At the rev-vdW-DF2 level, Rh(hfac)(CO)2 adsorbed on Rh(211) precovered with 4.5 Si per nm² (1.78 nm² cell, hfac: hexafluoroacetylacetonate) shows a minimum adsorbate–surface Rh–Si distance of 2.30 Å, a shortest bond from adsorbate Rh to surface Rh of 2.77 Å, a minimum adsorbate–surface C–Rh distance of 1.96 Å, a minimum adsorbate–surface O–Rh distance of 2.28 Å, a minimum adsorbate–surface C–Si distance of 2.01 Å and a minimum adsorbate–surface O–Si distance of 1.70 Å.